Simulation summary

According to r2SCAN, the (111) Ag2ZnSnSeS3 surface (space group Cm) has a surface energy of 0.44 J/m².
According to r2SCAN, the (112) surface of Zr2Nb2Rh (space group I4/mmm) has a surface energy of 2.13 J/m².
According to r2SCAN, the (100) surface of Ca3SbN (space group Pm-3m) (remark: may be polar) has a surface energy of 1.04 J/m².
According to r2SCAN, the (001) surface of Ca8Al8O19 (space group Cm) (remark: perhaps lowered by a distortion) has a surface energy of 1.47 J/m².
At the r2SCAN+rVV10 level, the (110) Ag3InI6 surface (space group P2_1) shows a surface energy of 0.20 J/m².
At the r2SCAN+rVV10 level, the (40-41) ordered Hf0.25Ti0.75 surface (space group P6/mmm) shows a surface energy of 2.30 J/m².
At the r2SCAN level, the (001) scheelite-type NaReO4 surface shows a surface energy of 0.25 J/m².
According to r2SCAN, the (11-22) Y3Sc2Ge3 surface (space group P6_3/mcm) has a surface energy of 1.27 J/m².
According to r2SCAN, the (13-4) Cd8Al8Sb7AsTe8 surface (space group P1) has a surface energy of 0.42 J/m².
At the r2SCAN level, the (110) surface of NiFeV4O12 (space group C2) shows a surface energy of 0.40 J/m².
According to r2SCAN, the (212) V12Ga3Ge surface (space group Pmmm) has a surface energy of 2.19 J/m².
According to r2SCAN, the (010) V5C2 surface (space group C2/m) has a surface energy of 3.00 J/m².
According to r2SCAN, the (010) Cu2SiSe3 surface (space group Cc) has a surface energy of 0.39 J/m².
At the r2SCAN level, the (30-31) HfMoNi6 surface (space group P-6m2) (no spin) shows a surface energy of 2.53 J/m².
According to r2SCAN, the (001) surface of Ti2NiAl3 (space group P4/mmm) (no spin) has a surface energy of 2.35 J/m².
According to r2SCAN, the (102) surface of Sr2Sn (space group Pnma) has a surface energy of 0.64 J/m².
According to r2SCAN+rVV10, the (102) HfCuSi2 surface (space group P4/nmm) has a surface energy of 2.04 J/m².
At the r2SCAN+rVV10 level, the (311) surface of Ba3Au4Sb4 (space group C2/m) shows a surface energy of 0.64 J/m².
According to r2SCAN+rVV10, the (213) chalcopyrite ZnSnAs2 surface (space group I-42d) (remark: may be polar) has a surface energy of 0.94 J/m².
At the r2SCAN level, the (103) BeGa2S4 surface (space group I-4) shows a surface energy of 0.70 J/m².
According to r2SCAN, the (0001) surface of PbMgO3 (space group R3c) (remark: may be polar) has a surface energy of 1.52 J/m².
At the r2SCAN level, the (11-23) NiSn surface (space group P6_3/mmc) (no spin) shows a surface energy of 1.27 J/m².
At the r2SCAN level, the (10-11) Ti2Nb2GaC3 surface (space group P6_3/mmc) shows a surface energy of 2.16 J/m².
According to r2SCAN, the (20-21) surface of W2GaC (space group P63/mmc) has a surface energy of 1.78 J/m².